reaction Sc(Me-amd)Cp2* → ScCp2* + Me-amd* on Al/Sc-terminated Al3Sc(111) precovered with 6.9 H per nm², 2.03 nm² cell, Me-amd: N,N'-dimethylacetamidinate
functional: harmonic transition-state theory on optB88-vdW//rev-vdW-DF2
remark: the same calculation in rev-vdW-DF2 missed its lab check on clean surfaces' barriers; the search may have missed a lower arrangement of the layer; any barrier to entering the layer is left out; only an estimate, as no saddle converged; may be too fast, as any rise to the separated fragments isn't counted; further bonds break past the saddle
log10 of the reactive uptake coefficient at 300 °C, excluding site blocking by the layer: -8.2

conversion of adsorbed CH3OH to adsorbed CH3O plus adsorbed hydrogen on Ru(10-15) covered beforehand by 2.2 TMM per nm², 1.35 nm² cell, tmm: trimethylenemethane
functional: harmonic transition-state theory on rev-vdW-DF2
remark: this method missed its lab check on clean surfaces' barriers; the layer has a lower arrangement that the search missed; counts from the reactant's rearranged layer; the top may be too high, as its layer is in a higher form than the reactant's; the search may have missed a lower arrangement of the layer; any barrier to entering the layer is left out
log10 of the reactive uptake coefficient at 300 °C, excluding site blocking by the layer: -0.1

reaction NiCp2* → Ni(Cp)* + (Cp)* on Ni/Si-terminated NiSi(111) precovered with 2.6 H per nm², 1.54 nm² cell
functional: harmonic transition-state theory on r2SCAN+rVV10//rev-vdW-DF2
remark: the same calculation in rev-vdW-DF2 missed its lab check on clean surfaces' barriers; any barrier to entering the layer is left out; DFT didn't follow the whole path; may be too fast, as any rise to the separated fragments isn't counted
log10 of the reactive uptake coefficient at 300 °C, excluding site blocking by the layer: -6.0

reaction Ni(iPr-amd)2* → Ni(iPr-amd)* + iPr-amd* on Al/Ni-terminated NiAl(110) precovered with 1.8 CH3CH(CH2)CH3 per nm², 1.64 nm² cell, iPr-amd: N,N'-diisopropylacetamidinate
functional: harmonic transition-state theory on optB88-vdW//rev-vdW-DF2
remark: the same calculation in rev-vdW-DF2 missed its lab check on clean surfaces' barriers; the barrier may be far too high, as the path may not begin at the reactant's lowest pose; the surface itself rearranges; the layer rearranges into a higher form than its reference, and a lower one may exist; any barrier to entering the layer is left out; may be too fast, as any rise to the separated fragments isn't counted
log10 of the reactive uptake coefficient at 300 °C, excluding site blocking by the layer: -4.1

the reaction Rh(Me-amd)(CO)2* → Rh(CO)2* + Me-amd* on Rh(111) precovered with 5.1 C2H5 per nm², 1.57 nm² cell, Me-amd: N,N'-dimethylacetamidinate
functional: harmonic transition-state theory on r2SCAN+rVV10//rev-vdW-DF2
remark: the same calculation in rev-vdW-DF2 missed its lab check on clean surfaces' barriers; any barrier to entering the layer is left out; no saddle, and the path may rise further; the slab's lower magnetic state isn't used; may be too fast, as any rise to the separated fragments isn't counted
log10 of the reactive uptake coefficient at 300 °C, excluding site blocking by the layer: -2.2

WBr5(ads) → WBr4(ads) + Br(ads) on WSi2(112) (tetragonal, Si termination, Cl precoverage 6.4 nm⁻²), 1.24 nm² cell
functional: harmonic transition-state theory on rev-vdW-DF2
remark: this method missed its lab check on clean surfaces' barriers; the layer has a lower arrangement that the search missed; the surface itself rearranges; the layer rearranges into a higher form than its reference, and a lower one may exist; may include a further rebuilding of the surface; any barrier to entering the layer is left out; may be too fast, as any rise to the separated fragments isn't counted
log10 of the reactive uptake coefficient at 300 °C, excluding site blocking by the layer: -1.6

CH3CH2I* → CH3CHI* + H* on acac-precovered Mo(110) (2.3 acac/nm²), 1.75 nm² cell, acac: acetylacetonate
functional: harmonic transition-state theory on RPBE//rev-vdW-DF2
remark: the layer has a lower arrangement that the search missed; any barrier to entering the layer is left out
log10 of the reactive uptake coefficient at 300 °C, excluding site blocking by the layer: -18.8

the reaction CH4* → CH3* + H* on Al-terminated γ-TiAl(110) precovered with 10.2 CH3 per nm², 1.37 nm² cell
functional: harmonic transition-state theory on optB88-vdW//rev-vdW-DF2
remark: the same calculation in rev-vdW-DF2 missed its lab check on clean surfaces' barriers; the layer has a lower arrangement that the search missed; the surface itself rearranges; counts from the reactant's rearranged layer; may include a further rebuilding of the surface
log10 of the reactive uptake coefficient at 300 °C, excluding site blocking by the layer: -21.3

splitting of surface-bound N2H4 into 2 surface-bound NH2 fragments on iridium(111) with a pre-existing chlorine coverage of 7.8 atoms per nm², 1.03 nm² cell
functional: harmonic transition-state theory on RPBE//rev-vdW-DF2
remark: the search may have missed a lower arrangement of the layer; any barrier to entering the layer is left out; the saddle is mainly another motion than the bond's breaking
log10 of the reactive uptake coefficient at 300 °C, excluding site blocking by the layer: -5.4

CuAl2(001) surface reaction AlH(CH3)2* → Al(CH3)2* + H* (θ phase, Al-terminated slab, 6.8 at./nm² of preadsorbed I), 1.46 nm² cell
functional: harmonic transition-state theory on r2SCAN+rVV10//rev-vdW-DF2
remark: the same calculation in rev-vdW-DF2 missed its lab check on clean surfaces' barriers; the surface itself rearranges; the layer rearranges into a higher form than its reference, and a lower one may exist; any barrier to entering the layer is left out
log10 of the reactive uptake coefficient at 300 °C, excluding site blocking by the layer: -2.9